a-SiO2 surface with OH coverage of 4.1 nm⁻², etch step (*O)Si(OH)3 + H2O(g) → *OH + Si(OH)4(g) (H2O breaking the last Si-O back bond; once the site has reacted with 2 H2O), reacting Si initially has O nearest neighbors at 1.61, 1.61, 1.63 and 1.65 Å and loses its bond to the one at 1.63 Å, 1.45 nm² cell; transition-state theory on HSE06-D3(BJ)//r²SCAN+rVV10 with a CCSD(T) cluster correction (remark: r2SCAN+rVV10 missed its lab check on barriers; one patch of a glass that a learned potential made; one site of one small amorphous model; the surface is metastable, as it has a lower form); log10 of the rate of crossing the barrier in s⁻¹ (from the gas at 1 Torr, per free site, 250 °C) -8.8; log10 of the rate of crossing the barrier in s⁻¹ (from the gas at 1 Torr, per free site, 600 °C) -4.4; log10 of the rate constant of crossing the barrier in s⁻¹ (from the adsorbed state, 25 °C) -17.0; log10 of the rate constant of crossing the barrier in s⁻¹ (from the adsorbed state, 250 °C) -4.7; log10 of the rate constant of crossing the barrier in s⁻¹ (from the adsorbed state, 600 °C) 1.8
H-terminated Si(111) (one H per surface Si atom), reaction Si-H* + SiCl4 → Si-SiCl3* + HCl (ligand exchange on a hydrogen-ended surface), simulation box cross-sectional area: 1.15 nm2; transition-state theory on rev-vdW-DF2//r²SCAN+rVV10 (remark: not checked against measurements); log10 of the rate of crossing the barrier in s⁻¹ (from the gas at 1 Torr, per free site, 100 °C) -26.5; log10 of the rate of crossing the barrier in s⁻¹ (from the gas at 1 Torr, per free site, 200 °C) -20.4; log10 of the rate of crossing the barrier in s⁻¹ (from the gas at 1 Torr, per free site, 300 °C) -16.4; log10 of the rate of crossing the barrier in s⁻¹ (from the gas at 1 Torr, per free site, 400 °C) -13.6; log10 of the rate constant of crossing the barrier in s⁻¹ (from the adsorbed state, 100 °C) -19.0; log10 of the rate constant of crossing the barrier in s⁻¹ (from the adsorbed state, 200 °C) -12.2